HSE06 (partly with r2SCAN force constants) + T-matrix and Boltzmann transport gives Pb_Si in 4H-silicon carbide (4H polytype, Si(h) site, q = 0, defect concentration 1×10²⁰ cm⁻³) (remark: the same calculation in r2SCAN missed its lab check; from a small supercell, whose images affect the defect strongly) a lattice thermal conductivity perpendicular to the c axis at 300 K of 148 W/m·K and a lattice thermal conductivity along the c axis at 300 K of 129 W/m·K.

PBEsol (partly with r2SCAN force constants) + T-matrix and Boltzmann transport gives Mn on Al's site in wurtzite AlN [P63mc] (charge -1, 5 unpaired electrons, no free-carrier scattering, averaged over directions) (remark: the same calculation in r2SCAN missed its lab check on dopants that give free carriers; the defect's scattering is probably a little low; leaves out scattering by the defect's spin or reorientation) a lattice contribution to the thermal conductivity at 300 K with 1 × 10¹⁷ defects per cm³ of 312 W/m·K, a lattice thermal conductivity κL (300 K, 1e18 defects/cm³) of 306 W/m·K, a lattice thermal conductivity (LTC) with 1 × 10^19 defects/cm^3 at T = 300 K of 265 W/m·K, a κ_latt(300 K) at a defect concentration of 1×10²⁰ cm⁻³ of 155 W/m·K and a lattice thermal conductivity κL (300 K, 1e21 defects/cm³) of 59.7 W/m·K.

PBEsol (partly with r2SCAN force constants) + T-matrix and Boltzmann transport predicts that C_O in monoclinic hafnium oxide (3-fold O site, q = -2, 1e20 cm⁻³ defects, no phonon-carrier scattering, isotropic average) (remark: the same calculation in r2SCAN missed its lab check on dopants that give free carriers; the defect's scattering is probably a little low; the host's anharmonic force constants fit less well than usual) has a lattice thermal conductivity κL at 300 K for a boundary mean free path of 20 nm of 4.71 W/m·K, a lattice thermal conductivity κL at 300 K for a boundary mean free path of 100 nm of 7.05 W/m·K and a lattice thermal conductivity κL at 300 K for a boundary mean free path of 1000 nm of 9.68 W/m·K.

HSE06 (partly with r2SCAN force constants) + T-matrix and Boltzmann transport gives B on Zn's site in zinc-blende ZnSe (charge +1, no free-carrier scattering) (remark: the same calculation in r2SCAN missed its lab check on dopants that give free carriers; the defect's scattering is probably a little low) a lattice contribution to the thermal conductivity at 300 K with 1 × 10¹⁷ defects per cm³ of 17.5 W/m·K, a lattice thermal conductivity κL (300 K, 1e18 defects/cm³) of 17.5 W/m·K, a lattice thermal conductivity (LTC) with 1 × 10^19 defects/cm^3 at T = 300 K of 16.9 W/m·K, a κ_latt(300 K) at a defect concentration of 1×10²⁰ cm⁻³ of 13.7 W/m·K and a lattice thermal conductivity κL (300 K, 1e21 defects/cm³) of 7.49 W/m·K.

PBEsol (partly with r2SCAN force constants) + T-matrix and Boltzmann transport predicts that Al_B in boron nitride [F4̄3m, cubic] (uncharged) (remark: the same calculation in r2SCAN missed its lab check) has a lattice contribution to the thermal conductivity at 300 K with 1 × 10¹⁷ defects per cm³ of 867 W/m·K, a lattice thermal conductivity κL (300 K, 1e18 defects/cm³) of 849 W/m·K, a lattice thermal conductivity (LTC) with 1 × 10^19 defects/cm^3 at T = 300 K of 738 W/m·K, a κ_latt(300 K) at a defect concentration of 1×10²⁰ cm⁻³ of 458 W/m·K and a lattice thermal conductivity κL (300 K, 1e21 defects/cm³) of 199 W/m·K.

r2SCAN + T-matrix and Boltzmann transport gives Alᵢ in indium phosphide (defect charge +3, concentration 1e20 cm⁻³, carrier-phonon scattering not included) (remark: this method missed its lab check on dopants that give free carriers; the defect's scattering is probably a little low) a lattice thermal conductivity κL at 300 K for a boundary mean free path of 20 nm of 3.23 W/m·K, a lattice thermal conductivity κL at 300 K for a boundary mean free path of 100 nm of 6.33 W/m·K and a lattice thermal conductivity κL at 300 K for a boundary mean free path of 1000 nm of 12.7 W/m·K.

r2SCAN + T-matrix and Boltzmann transport predicts that a vanadium substitutional on aluminum in alpha-alumina (defect conc. 1E20/cm3, q = -1, 3 unpaired e⁻, directional avg., excl. free-carrier scattering) (remark: this method missed its lab check on dopants that give free carriers; the defect's scattering is probably a little low; leaves out scattering by the defect's spin or reorientation) has a lattice thermal conductivity κL at 300 K for a boundary mean free path of 20 nm of 11.9 W/m·K, a lattice thermal conductivity κL at 300 K for a boundary mean free path of 100 nm of 19.6 W/m·K and a lattice thermal conductivity κL at 300 K for a boundary mean free path of 1000 nm of 29.0 W/m·K.

PBEsol (partly with r2SCAN force constants) + T-matrix and Boltzmann transport predicts that Cu on Ga's site in zinc-blende GaAs [F-43m] (charge -2, no free-carrier scattering, 1e20 defects/cm³) (remark: the same calculation in r2SCAN missed its lab check on dopants that give free carriers; the change in the bonds probably reaches beyond the atoms calculated) has a κ_lat at 300 K with the defects modeled as pure mass disorder of 35.8 W/m·K.

r2SCAN + T-matrix and Boltzmann transport gives Al_In in cubic indium oxide (In site with S₆ symmetry, neutral charge state, defect concentration 1 × 10²⁰ cm⁻³) (remark: this method missed its lab check) a κ_lat at 300 K with the defects modeled as pure mass disorder of 12.9 W/m·K and a lattice thermal conductivity at 300 K with defect scattering from force-constant changes only of 13.1 W/m·K.

HSE06 (partly with r2SCAN force constants) + T-matrix and Boltzmann transport predicts that B on Sb's site in AlSb [F-43m] (charge -2, no free-carrier scattering, 1e20 defects/cm³) (remark: the same calculation in r2SCAN missed its lab check on dopants that give free carriers) has a κ_lat at 300 K with the defects modeled as pure mass disorder of 33.8 W/m·K.

HSE06 (partly with r2SCAN force constants) + T-matrix and Boltzmann transport predicts that Na_Ga in α-gallium oxide [R3̄c, rhombohedral] (defect charge -2, concentration 1e20 cm⁻³, carrier-phonon scattering not included) (remark: the same calculation in r2SCAN missed its lab check on dopants that give free carriers; the defect's scattering is probably a little low) has a lattice thermal conductivity perpendicular to the c axis at 300 K of 13.2 W/m·K and a lattice thermal conductivity along the c axis at 300 K of 14.6 W/m·K.

HSE06 (partly with r2SCAN force constants) + T-matrix and Boltzmann transport gives P on Mg's site in MgO [Fm-3m] (charge +3, no free-carrier scattering, 1e20 defects/cm³) (remark: the same calculation in r2SCAN missed its lab check on dopants that give free carriers; the defect's scattering is probably a little low) a lattice thermal conductivity κL at 300 K for a boundary mean free path of 20 nm of 16.1 W/m·K, a lattice thermal conductivity κL at 300 K for a boundary mean free path of 100 nm of 25.1 W/m·K and a lattice thermal conductivity κL at 300 K for a boundary mean free path of 1000 nm of 34.4 W/m·K.

PBEsol (partly with r2SCAN force constants) + T-matrix and Boltzmann transport predicts that Ta_Ge in germanium (charge state -1, 2 unpaired electrons, free-carrier scattering neglected, defect concentration 1 × 10²⁰ cm⁻³) (remark: the same calculation in r2SCAN missed its lab check on dopants that give free carriers; leaves out scattering by the defect's spin or reorientation; from a small supercell, whose images affect the defect strongly; the host's gap nearly or wholly closes in this functional; sensitive to a small gap between the defect's levels) has a κ_lat at 300 K with the defects modeled as pure mass disorder of 35.6 W/m·K and a lattice thermal conductivity at 300 K with defect scattering from force-constant changes only of 29.1 W/m·K.

HSE06 (partly with r2SCAN force constants) + T-matrix and Boltzmann transport gives N_O in rutile germanium dioxide (defects of charge -1 at 1×10²⁰ cm⁻³, no scattering by free electrons or holes, mean over crystal directions) (remark: the same calculation in r2SCAN missed its lab check on dopants that give free carriers; the defect's scattering is probably a little low) a lattice thermal conductivity κL at 300 K for a boundary mean free path of 20 nm of 14.7 W/m·K, a lattice thermal conductivity κL at 300 K for a boundary mean free path of 100 nm of 26.6 W/m·K and a lattice thermal conductivity κL at 300 K for a boundary mean free path of 1000 nm of 40.8 W/m·K.

PBEsol (partly with r2SCAN force constants) + T-matrix and Boltzmann transport predicts that As_Ga in gallium phosphide (defects of charge +2, ignoring scattering from mobile carriers) (remark: the same calculation in r2SCAN missed its lab check on dopants that give free carriers; the defect's scattering is probably a little low) has a lattice contribution to the thermal conductivity at 300 K with 1 × 10¹⁷ defects per cm³ of 96.9 W/m·K, a lattice thermal conductivity κL (300 K, 1e18 defects/cm³) of 96.5 W/m·K, a lattice thermal conductivity (LTC) with 1 × 10^19 defects/cm^3 at T = 300 K of 93.2 W/m·K, a κ_latt(300 K) at a defect concentration of 1×10²⁰ cm⁻³ of 73.7 W/m·K and a lattice thermal conductivity κL (300 K, 1e21 defects/cm³) of 38.5 W/m·K.

r2SCAN + T-matrix and Boltzmann transport predicts that Li on Zn's site in wurtzite ZnO [P63mc] (charge -1, no free-carrier scattering, 1e20 defects/cm³, averaged over directions) (remark: this method missed its lab check on dopants that give free carriers; the defect's scattering is probably a little low) has a lattice thermal conductivity κL at 300 K for a boundary mean free path of 20 nm of 9.61 W/m·K, a lattice thermal conductivity κL at 300 K for a boundary mean free path of 100 nm of 18.1 W/m·K and a lattice thermal conductivity κL at 300 K for a boundary mean free path of 1000 nm of 29.4 W/m·K.